DFT results

LAK on r2SCAN geometries predicts that a Zn atom (bonded to 4 O; to 5 O without the defect; 2.19 Å from the defect) at an O vacancy holding one H (charge -1; as H on metal; the missing O was bonded to 2 In and 2 Zn; nearest metals Zn at 1.6 Å, Zn at 2.2 Å, In at 2.3 Å, In at 2.6 Å and Zn at 3.1 Å) in non-crystalline InGaZnO₄ (remark: such values missed their lab check; a learned potential made the glass; it may ionize in a larger cell; metals trap two of the electrons, and in HSE06 such forms are almost never as stable as charge +1; includes a lasting rearrangement of the glass) has a QCC C_Q for Zn-67 of 19.5 MHz. HSE06 on r2SCAN geometries predicts that a Zn atom (bonded to 4 O; 3.20 Å from the defect) at an O vacancy (charge +2; the missing O was bonded to 1 In and 3 Zn; nearest metals In at 2.0 Å, Zn at 2.4 Å, Zn at 2.4 Å, Zn at 2.5 Å and Zn at 3.1 Å) in amorphous oxide with a metal composition of In:Ga:Zn = 1:1:4 (remark: such values missed their lab check; a learned potential made the glass) has a QCC C_Q for Zn-67 of 32.4 MHz. HSE06 on r2SCAN geometries predicts that a Zn atom (bonded to 4 O at 1.92 to 2.03 Å) in amorphous oxide with a metal composition of In:Ga:Zn = 1:3:6 (melt-quench model no. 4, without defects) (remark: such values missed their lab check; a learned potential made the glass) has a QCC C_Q for Zn-67 of 16.3 MHz. LAK on r2SCAN geometries predicts that a Zn atom (bonded to 5 O; 2.40 Å from the defect) at interstitial H (charge +1; as a hydroxyl; nearest metals Zn at 2.4 Å, Ga at 2.5 Å, In at 2.6 Å, In at 2.9 Å and Ga at 3.0 Å) in amorphous oxide with a metal composition of In:Ga:Zn = 3:2:1 (remark: such values missed their lab check; a learned potential made the glass) has a QCC C_Q for Zn-67 of -25.0 MHz. LAK on r2SCAN geometries gives a Zn atom (bonded to 4 O at 1.92 to 2.14 Å) in amorphous oxide with a metal composition of In:Ga:Zn = 1:1:2 (melt-quench model no. 2, without defects) (remark: such values missed their lab check; a learned potential made the glass) a QCC C_Q for Zn-67 of 30.3 MHz. DFT-r2SCAN gives a Zn atom (bonded to 4 O; 3.98 Å from the defect) at an O vacancy holding one H (charge -1; as H on metal; the missing O was bonded to 1 In, 1 Ga and 1 Zn; nearest metals Zn at 1.5 Å, Ga at 1.6 Å, In at 2.4 Å, Ga at 3.1 Å and Zn at 3.3 Å) in amorphous In-Ga-Zn oxide (In:Ga:Zn = 1:3:2) (remark: such values missed their lab check; a learned potential made the glass; the structure isn't a minimum in HSE06; metals trap two of the electrons, and in HSE06 such forms are almost never as stable as charge +1) a QCC C_Q for Zn-67 of 13.0 MHz and a quadrupole asymmetry parameter η of 0.76. HSE06 on r2SCAN geometries gives a Zn atom (bonded to 4 O and 1 H; to 4 O without the defect; 2.16 Å from the defect) at interstitial H (charge -1; as H on metal; nearest metals Zn at 1.7 Å, Zn at 2.0 Å, Zn at 2.2 Å, Zn at 3.0 Å and Ga at 3.2 Å) in a-GaZnO (Ga:Zn = 1:5) (remark: such values missed their lab check; a learned potential made the glass; usually not the lowest form at this charge) a QCC C_Q for Zn-67 of 17.4 MHz. HSE06 on r2SCAN geometries predicts that a Zn atom (neighbours O at 1.84, 1.91, 2.02 and 2.18 Å; nearest metal In at 2.98 Å; 3.22 Å from the defect) at interstitial H (charge +1; as a hydroxyl; nearest metals In at 2.7 Å, Ga at 2.7 Å, In at 2.8 Å, In at 2.8 Å and Ga at 3.2 Å) in amorphous oxide with a metal composition of In:Ga:Zn = 4:2:3 (remark: such values missed their lab check; a learned potential made the glass) has a QCC C_Q for Zn-67 of -34.8 MHz and a quadrupole asymmetry parameter η of 0.56. HSE06 on r2SCAN geometries predicts that a Zn atom (bonded to 4 O at 1.81 to 2.16 Å) in amorphous Ga-Zn oxide (Ga:Zn = 2:1) (defect-free, quenched sample 2) (remark: such values missed their lab check; a learned potential made the glass) has a QCC C_Q for Zn-67 of -44.7 MHz. HSE06 on r2SCAN geometries gives a Zn atom (bonded to 4 O; to 5 O without the defect; 2.04 Å from the defect) at an O vacancy holding one H (charge -1; as H on metal; the missing O was bonded to 1 Ga and 3 Zn; nearest metals Zn at 1.5 Å, Zn at 1.6 Å, Zn at 1.8 Å, Zn at 2.0 Å and Zn at 3.3 Å) in amorphous Ga-Zn oxide (Ga:Zn = 1:2) (remark: such values missed their lab check; a learned potential made the glass; metals trap two of the electrons, and in HSE06 such forms are almost never as stable as charge +1) a QCC C_Q for Zn-67 of 16.5 MHz. LAK on r2SCAN geometries gives a Zn atom (bonded to 4 O; 2.94 Å from the defect) at interstitial H (charge -1; as H on metal; nearest metals Zn at 1.7 Å, Ga at 1.7 Å, Zn at 2.8 Å, Zn at 2.9 Å and Ga at 3.1 Å) in amorphous oxide with a metal composition of In:Ga:Zn = 5:1:3 (remark: such values missed their lab check; a learned potential made the glass; usually not the lowest form at this charge; includes a lasting rearrangement of the glass) a QCC C_Q for Zn-67 of -23.2 MHz. DFT-r2SCAN gives a Zn atom (neighbours O at 1.98, 2.06, 2.08 and 2.32 Å; H at 1.71 Å; nearest metal Zn at 2.82 Å; 1.71 Å from the defect) at interstitial H (charge -1; as H on metal; nearest metals Zn at 1.7 Å, Zn at 1.8 Å, In at 2.7 Å, Zn at 2.7 Å and Zn at 2.9 Å) in a-InZnO (In:Zn = 1:3) (remark: such values missed their lab check; a learned potential made the glass; usually not the lowest form at this charge) a QCC C_Q for Zn-67 of -21.1 MHz and a quadrupole asymmetry parameter η of 0.75.